Computed values

crystal & space group & case & theory & remark & result \\
\hline
tetragonal HfNbSn & No. 139 & (001) slab, film thickness 22.7 Å & PBEsol & - & density of states within about 0.2 eV of the Fermi energy 0.523 states/eV per atom \\
scheelite-type YVO4 & - & In-on-Y substitution, substituted fraction x = 1/4 & HSE06 & - & unit-cell parameter a 4.979 angstrom; cell length c 11.17 angstrom; average bond length at the dopant site (8 nearest neighbors) 2.316 angstrom; relative change in volume per atom -1.798 % \\
L12 Ni3Sn & - & neutral Sn vacancy, supercell of 32 atoms & PBEsol & - & average outward movement of the atoms coordinating the defect site -0.073 angstrom; max. displacement of host atoms 0.073 angstrom \\
orthorhombic CdHg2Se2Te & No. 36 & (100) slab, film thickness 19.8 Å & HISS & - & calculated minimum direct band gap 1.326 eV \\
MgAl2TiO6 & R3 & P substituting for O (site 1 of 2), 1 in 24 & r2SCAN+D3(BJ) & - & energy of substitution 9.13 eV \\
SrPdZnSn2 & P4/nmm & (100) surface, 6.8 Å film & PBEsol & - & calculated E_g 0.00 eV \\
trigonal Cr2InCl6 & No. 162 & (11-20) slab, film thickness 6.2 Å & r2SCAN & - & surface energy γ 0.15 J/m² \\
Ba2ZrTiO6 & Fm-3m & neutral Ti interstitial, 40-atom cell, from the pure elements & SCAN+rVV10 & doubtful: it includes the strain energy of another functional's geometry & formation energy E_f 4.92 eV \\
orthorhombic AuSn4Sb3 & No. 31 & - & rMS-RPBEl & doubtful: it includes the strain energy of another functional's geometry & formation enthalpy 0.01 eV/atom \\
trigonal Sc3Si5 & No. 157 & - & rVV10 & - & density of states within about 0.4 eV of the Fermi energy 0.373 states/eV per atom \\
tetragonal Cs2MoF5 & No. 123 & neutral F vacancy (6-fold site), supercell size: 32 atoms, reference: pure elements & r2SCAN & doubtful & formation energy E_f 4.74 eV \\
cubic Nb3In & No. 223 & Ga-on-Nb substitution, substituted fraction x = 1/24 & r2SCAN & - & unit-cell parameter a 5.303 angstrom; average bond length at the dopant site (14 nearest neighbors) 3.109 angstrom; relative change in volume per atom -0.194 % \\
orthorhombic PtAu3 & No. 47 & (110) slab, film thickness 7.0 Å & PBEsol & - & work function 5.46 eV \\
SrLa4Se5 & I4/mmm & (001) surface, 15.1 Å film & HSE06 & doubtful: it includes the strain energy of another functional's geometry & surface energy γ 0.48 J/m² \\
hexagonal HfZrAsP & No. 187 & (11-20) slab, film thickness 7.4 Å & r2SCAN & - & average distance from each atom to its closest neighbor 2.542 angstrom; film thickness measured between the outermost atomic centers 5.951 angstrom; closest atom–atom distance 2.458 angstrom \\
monoclinic CuCdHgGaSe4 & No. 5 & - & r2SCAN & - & alloy formation enthalpy from the I-42m parent compounds CuHg2GaSe4 and CuCd2GaSe4 0.788 meV atom⁻¹ \\
orthorhombic In4GaAs4Sb & No. 44 & (100) slab, film thickness 8.6 Å & r2SCAN & - & average distance from each atom to its closest neighbor 2.599 angstrom; film thickness measured between the outermost atomic centers 7.275 angstrom; closest atom–atom distance 2.435 angstrom \\
monoclinic LaAg4Zn8 & No. 12 & neutral Ag vacancy (site 1 of 2), supercell size: 26 atoms, reference: pure elements & HSE06 & doubtful: it includes the strain energy of another functional's geometry & formation energy E_f 0.57 eV \\
rhombohedral Zr3VS8 & No. 166 & 2D slab, 2 monolayers & HSE06+D3(BJ) & doubtful & calculated E_g 1.03 eV \\
orthorhombic BaAg2GeS4 & No. 23 & (010) slab, film thickness 10.3 Å & PBEsol & - & calculated minimum direct band gap 1.111 eV \\
Nb3Mo13 & Pm-3m & - & PBEsol & - & Voigt–Reuss–Hill shear modulus 123.5 GPa; Young's modulus E in the Hill approximation 320.3 GPa; single-crystal elastic constant C11 485.3 GPa; single-crystal elastic constant C12 151.5 GPa; single-crystal elastic constant C44 100.8 GPa; polycrystalline Poisson's ratio ν (Hill average) 0.297 \\
Ga2SiS & I-42d & (110) surface, 9.8 Å film & HISS & - & calculated minimum direct band gap 1.703 eV \\
A15 Nb3Pb & - & - & LDA & - & density of states within about 0.4 eV of the Fermi energy 1.156 states/eV per atom \\
tetragonal NiCuIn4 & No. 123 & (101) slab, film thickness 3.6 Å & LDA & - & density of states within about 0.2 eV of the Fermi energy 0.589 states/eV per atom \\